Compound  Space group  Case  Theory  Remark  Result
HfO2 + 3.12 at.% Mg (cation basis), orthorhombic Pbca, antipolar, with 1.56% of O sites empty to balance the dopant charge  -  clamped to the polar phase's (001) plane at +2% biaxial strain, in its own lowest orientation, one quasi-random Hf31MgO63 cell  r2SCAN+rVV10  not checked against measurements  theoretical bandgap (counting any defect levels) 4.37 eV
wurtzite GaN  P63mc  Li on Ga's site next to interstitial F, net spin 1 μB at charge 0 and 0 μB at charge -1  DFT (r2SCAN)  the same atoms are lower as another defect; from an extrapolated curve; such barriers missed their lab check, and real ones can be far lower  E_b (Marcus), electron capture, q = 0 0.86 eV; classical thermal barrier for hole capture from the 1D configuration-coordinate model, starting charge state -1 0.02 eV; Marcus barrier for hole capture in charge state -1 0.00 eV
interstitial H in amorphous Ga-Sn-Zn oxide (Ga:Sn:Zn = 1:2:4)  -  charge -1, as a hydroxyl whose O is bonded to Sn at 2.08 Å, Sn at 2.08 Å, with the next O 2.45 Å from H  DFT (r2SCAN)  a learned potential made the glass; this method's wavenumbers just missed their lab check  ν_O-H (harmonic) 3607 cm⁻¹; O–H bond distance 0.974 Å; Bader charge on H 0.62 e
reaction H2* → 2 H* on Si-terminated MnP-type RhSi(011) (axes b < a < c) precovered with 12.6 Si per nm²  -  1.58 nm² cell  harmonic transition-state theory on optB88-vdW//rev-vdW-DF2  the same calculation in rev-vdW-DF2 missed its lab check on clean surfaces' barriers; the search may have missed a lower arrangement of the layer  log10(k_1/s⁻¹), forward step, T = 200 °C 2.8; log10(k_1/s⁻¹), forward step, T = 300 °C 3.9; log10(k_1/s⁻¹), forward step, T = 400 °C 4.6; lg(k_rev/s⁻¹) at 300 °C, site-normalised, unit coverages 2.4; log10 of the fraction of gas-phase collisions with the surface that lead to reaction at 300 °C -6.9
Ti-for-Ni substitution at the Σ5 (210)[001] STGB of fluorite NiSi2  -  substituting for Ni on the boundary plane, one solute atom per 1.30 nm²  DFT (r2SCAN)  not checked against measurements  segregation energy from its most stable form, off the lattice sites beside an empty Ni site, in bulk NiSi2 (negative if bound) -1.56 eV
simulation model 2 of a non-crystalline SiO2 layer over non-crystalline InGaZnO4  -  O atom (bonded to 1 Si at 1.58 Å and 1 In at 2.05 Å with an angle of 130°; 2.7 Å from the defect's centre; 1.7 Å into the amorphous SiO2 from the interface) at an O vacancy with added 2 F (charge 0; at the interface) in a stack  PBEsol ΔSCF on HSE06 geometries  atoms' shifts narrowly missed their lab check; one small model of the interface  O 1s core-level shift relative to the same atom in the defect-free structure -0.16 eV; initial-state part of the defect-induced O 1s BE shift (same atom, with vs. without the defect) -0.17 eV; final-state (screening) contribution to the O 1s binding energy shift relative to the same atom in the defect-free structure 0.01 eV
diamond cubic Si  Fd-3m  S on Si's site next to interstitial O, in its lowest form at each charge  DFT (r2SCAN)  -  double donor level (2+/+) above E_v 0.18 eV; ∂(ε(+2/+1) − E_VBM)/∂P 11 meV/GPa; rate of change with pressure of E_C − E_T for the (+2/+1) level -28 meV/GPa
the reaction Ir(CH2CHCH2)3* + O* → Ir(CH2CHCH2)2* + CH2CH(CH2)O* on Ir(211) precovered with 7.7 O per nm²  -  1.82 nm² cell  harmonic transition-state theory on rev-vdW-DF2  this method missed its lab check on clean surfaces' barriers; the barrier may be too low, as DFT didn't follow the whole path; DFT didn't follow the whole path; may be too fast, as any rise to the separated fragments isn't counted  lg(k_f/s⁻¹) at 200 °C, site-normalised, unit coverages -15.8; lg(k_f/s⁻¹) at 300 °C, site-normalised, unit coverages -10.7; lg(k_f/s⁻¹) at 400 °C, site-normalised, unit coverages -7.1
threefold-coordinated Ga atom with one dangling bond and three As neighbours, near the interface between HfO2 and GaAs(110)  -  1.0 Å into the GaAs from interface 2, the lower (110) face of GaAs against HfO2, total charge 0, reaction: Ga• + HCl → Ga-Cl + H  r2SCAN+rVV10  one path at one site in one model; not checked against measurements  ΔE_rxn (separated reactants → separated products) 0.56 eV
Ni(111) (clean surface)  -  ordered monolayer of the thiol C12H10S (R-SH → RS* + ½ H2, R = biphenyl-4-yl)  r2SCAN+rVV10 on rev-vdW-DF2 geometries  this kind of calculation missed its lab check  most favourable monolayer density in terms of energy per molecule (of 3.21, 3.85 and 4.81) 3.21 molecules/nm²
decomposition of W(CH3)6* to W(CH3)5* + CH3* on t-WSi2(112) with Si termination and a precoverage of 14.5 Si/nm²  -  1.24 nm² cell  RPBE//rev-vdW-DF2  the search may have missed a lower arrangement of the layer; it binds differently on the clean surface  transition-state destabilization relative to the clean surface, both energies referenced to the gas (positive = less stable) 0.52 eV
amorphous In-Ga-Zn oxide (In:Ga:Zn = 4:2:3)  -  Zn atom (neighbours O at 1.91, 1.97 and 2.14 Å; H at 1.64 Å; nearest metal In at 3.03 Å; 1.64 Å from the defect) at an O vacancy holding one H (charge -1; as H on metal; the missing O was bonded to 1 In, 1 Ga and 2 Zn; nearest metals Zn at 1.6 Å, Ga at 1.7 Å, Zn at 2.0 Å, In at 2.6 Å and Zn at 3.2 Å)  HSE06 on r2SCAN geometries  such values missed their lab check; a learned potential made the glass; it may ionize in a larger cell; metals trap two of the electrons, and in HSE06 such forms are almost never as stable as charge +1  C_Q(⁶⁷Zn) 24.3 MHz; asymmetry η_Q of the quadrupole coupling tensor 0.78
gas-phase dissociative ionization e⁻ + Pt(CO)2(py) → Pt(CO)(py)⁺ + CO + 2 e⁻  -  py: pyridine  r2SCAN-D4//ωB97X-D3(BJ)  not checked against measurements  0 K thermochemical threshold energy 8.60 eV
gas-phase proton-transfer reaction SiFI3 + HI → SiI4 + HF  -  -  ωB97X-D3(BJ)  -  Si–F bond distance (reacting bond, first reactant) 1.59 Å; Si-F Mayer BO (reacting bond, reactant 1) 1.19; Hirshfeld charge q_Si in reactant 1 0.27 e; reacting H-I bond distance in reactant 2 1.61 Å; Mayer bond order (MBO) of the reactive H–I bond in the second reactant 0.99
fluorinated wurtzite ZnO(10-10) (F coverage 11.9 nm⁻²)  -  N atom (bonded to 2 C and Si) of intact adsorbed SiMe2(NMe2)2, coverage 0.75 per nm²  r2SCAN ΔSCF on r2SCAN+rVV10 geometries  its lab check passed, but had no case like this; the surface is metastable, as it has a lower form; a bond of the surface opens  N 1s binding energy (referenced to the vacuum level of the adsorbate-free surface, calibrated to one measured line) 405.17 eV
clean rutile SnO2(110) surface after O → 2 F exchange at 3.1 O sites per nm²  -  1.29 nm² cell  r2SCAN+rVV10  sensitive to the slab's thickness  valence-band maximum (VBM) of the upper half-slab on the absolute vacuum scale -9.02 eV; lowest empty level of the top half of the slab, measured from vacuum -6.82 eV
(10-11)[1-210] symmetric tilt grain boundary in hcp Ru  -  pulled along its normal at 0 K with the lateral lattice held, 28-site bicrystal 2.7 Å across at its narrowest with boundaries 14 Å apart, 450 eV cutoff, strain counted from the clean bicrystal's length, tension positive  DFT-PBEsol  -  axial stress at an applied strain of 0% 0.0 GPa; axial stress at an applied strain of 3% 16.5 GPa; axial stress at an applied strain of 6% 28.9 GPa; axial stress at an applied strain of 9% 37.6 GPa; axial stress at an applied strain of 12% 41.8 GPa; axial stress at an applied strain of 12.75% 42.2 GPa
gaseous WOCl4(py)  -  name: tetrachlorooxo(pyridine)tungsten  ωB97M-V//ωB97X-D3(BJ)  not checked against measurements; far from the other functionals  EA (adiabatic) 3.42 eV
amorphous In-Ga-Zn-O (In:Ga:Zn = 2:1:1)  -  In atom (neighbours O at 2.02, 2.08, 2.20 and 2.24 Å; H at 2.28 Å; nearest metal In at 3.03 Å; 2.13 Å from the defect) at an O vacancy holding one H (charge 0; as H on metal; the missing O was bonded to 3 In and 1 Zn; nearest metals In at 2.0 Å, In at 2.1 Å, In at 2.4 Å, Zn at 2.5 Å and Zn at 3.5 Å)  HSE06 on r2SCAN geometries  not checked against measurements; a learned potential made the glass; it may ionize in a larger cell; this method's Ga and In couplings were 30 to 70% too small in two measured radicals; the isotropic part lacks core polarization; this form is never the stable one in HSE06  ¹¹⁵In Fermi contact hyperfine coupling 1043 MHz; principal ¹¹⁵In hyperfine coupling constant of least magnitude 1000 MHz; ¹¹⁵In HFCC (intermediate-magnitude principal component) 1007 MHz; largest-magnitude principal value of the ¹¹⁵In hyperfine tensor 1120 MHz
TiSi  Pnma, orthorhombic  gallium diffusing by the vacancy mechanism, on Si's site, paired with a vacancy of Si, axes b < c < a, rich limits set by the pure elements or spontaneous vacancies, ignoring other compounds  PBEsol on r2SCAN geometries  the same calculation in r2SCAN missed its lab check; diffusion in real samples may be far faster  activation energy for diffusion including vacancy formation in the titanium-rich limit 4.20 eV; activation energy for diffusion including vacancy formation in the silicon-rich limit 5.91 eV
amorphous InGaZnO4 surface carrying 6.9 × 10¹⁴ OH/cm²  -  band of the Ga-O stretch of O bonded to Ga and Si (mixed with the antisymmetric Si-Cl stretch of Cl bonded to Si; one mode per cell) at the reacting site before the step O-Si(SiCl3)Cl2* + H2O → O-Si(SiCl3)Cl(OH)* + HCl (earlier: Si2Cl6 binds at O-H and loses Cl as HCl; SiCl3 = trichlorosilyl), 1.2 nm² cell  r2SCAN+rVV10  one small patch, and a learned potential made the glass  mean bond distance of the stretching bonds 1.814 Å; Cartesian force constant of the bonded pair projected onto the bond axis 15.3 eV/Å²; proportion of the band due to the named motion 39 %
monoclinic Hf0.5Zr0.5O2, space group P21/c, doped with strontium (6.25% of cation sites) and containing 3.12% compensating oxygen vacancies  -  clamped to the polar phase's (111) plane at 0% biaxial strain, in its own lowest orientation, one quasi-random Hf15Zr15Sr2O62 cell  r2SCAN+rVV10  not checked against measurements; the monoclinic phase is strongly distorted  energy relative to the polar orthorhombic Pca2_1 film 62.9 meV per formula unit
the aqueous cleavage of the In-Sb bond of InCl2(H2O)-SbH2 (a cluster model of InSb) by acid hydrolysis with H3O⁺  -  3 further explicit waters, etchant at 1 mol/L, hydrolysis  ωB97M-V/C-PCM//B3LYP-D4  this method missed its lab check; the metal has fewer neighbors than in many solids, so may react far more easily than its film; the metal may hold too few waters; ωB97M-V's barriers on metals are below measured ones  log10 of the per-bond transition state theory rate in s⁻¹ at 25 °C in 1 M etchant -7.3
Au  Fm-3m  dissolved Os  DFT (r2SCAN)  this method missed its lab check on differences between solutes; this route is in doubt  equilibrium activation enthalpy of vacancy-assisted diffusion, with its most stable site as the zero of energy 1.74 eV
aqueous hydrolysis of the Si-O bond joining Si(CH2CH2CF3)(CH3)2 and OSiH3 in a silylated-oxide or low-k-film cluster model, with water as the only reagent  -  3 further explicit waters, in pure water, associative path  ωB97M-V/SMD//B3LYP-D4  this method missed its lab check; the change with temperature is unreliable  Gibbs free energy barrier at 80 °C (largest rise from the reactants or any preceding minimum) 156.3 kJ mol⁻¹; log₁₀(k_TST/s⁻¹) per bond (pure H₂O, 80 °C) -10.2; Gibbs free energy barrier at 160 °C (largest rise from the reactants or any preceding minimum) 171.1 kJ mol⁻¹; log₁₀(k_TST/s⁻¹) per bond (pure H₂O, 160 °C) -7.7
fluorinated α-Al2O3(0001), with 15.3 bridging F per nm²  -  recoil ejection of AlF from the surface, kick along the outward normal to the group AlF as a whole with ligands that it shared with its neighbours, which has 3 Al-O, 2 Al-F and 1 F-Al bonds to the surface and whose Al lies 0.84 Å below the highest atom, 1.37 nm² cell at 0 K, one trajectory after a recoil of 7.416 eV, the departing fragment being the kicked atoms with any ligands that hung on them, less any that have broken away  r2SCAN molecular dynamics  may be off, as the trajectory didn't conserve energy well  KE_⊥ of the departing fragment at 9.66 fs 5.33 eV; KE_⊥ of the departing fragment at 23.48 fs 2.95 eV; KE_⊥ of the departing fragment at 39.44 fs 1.73 eV; KE_⊥ of the departing fragment at 59.3 fs 1.70 eV; KE_⊥ of the departing fragment at 77.01 fs 1.26 eV; KE_⊥ of the departing fragment at 106.74 fs 0.32 eV
m-ZrO2 (space group P21/c) with substitutional La at 3.12% of cation sites and Cl at 1.56% of anion sites  -  stress-free, one quasi-random Zr31LaO63Cl cell  DFT (LDA)  not checked against measurements  ΔE relative to the polar Pca2_1 phase -36.3 meV per formula unit
the reaction CCHCHCHCC* + O* → CCCHCHCC* + OH* on Rh(100)  -  -  optB88-vdW//rev-vdW-DF2  not checked against measurements  reaction energy with each species adsorbed separately -0.10 eV
transition state of the gas-phase ligand exchange Rh(C2H4)2(acac) + SiH3N(CH3)2 → Rh(N(CH3)2)(C2H4)2 + SiH3OC(CH3)(CHC(CH3)(O))  -  singlet path, step 1 of 2; acac: acetylacetonate  ωB97X-D3(BJ)  -  imaginary frequency ν‡ (absolute value) 112 cm⁻¹; net Hirshfeld charge on the first reactant moiety 0.14 e
hexagonal La2O3(0001) hydroxylated to 10.0 OH groups/nm²  -  F atom (in F5W; bonded to W; F-W 1.90 Å; one of 2 alike) of the adsorbed product of the step O-H* + WF6 → O-WF5* + HF, coverage 0.83 per nm²  r2SCAN+rVV10  one of several forms of this termination; the surface is metastable, as it has a lower form; the product may have lower forms  Δz above the uppermost heavy atom of the adsorbate-free surface 2.3 Å
Mo2C  Pbcn, orthorhombic  Sc impurity, rich limits set by the pure elements or spontaneous vacancies, ignoring other compounds  PBEsol on r2SCAN geometries  the same calculation in r2SCAN missed its lab check  equilibrium E_a for Mo-vacancy-assisted diffusion from the ground-state site, Mo-rich 5.64 eV; Q (V_Mo mechanism, equilibrium, C-rich, from the most stable site) 5.34 eV
single Cd atom on freestanding h-BN monolayer with a 21.8° tilt grain boundary of pentagon-heptagon (5-7) pairs containing N-N bonds  -  -  HSE06+rVV10 on r2SCAN+rVV10 geometries  not checked against measurements  E_a for penetration of the sheet from above, from the landing site 5.46 eV; crossing barrier from the lower face to the upper face, with the landed adatom as initial state 5.42 eV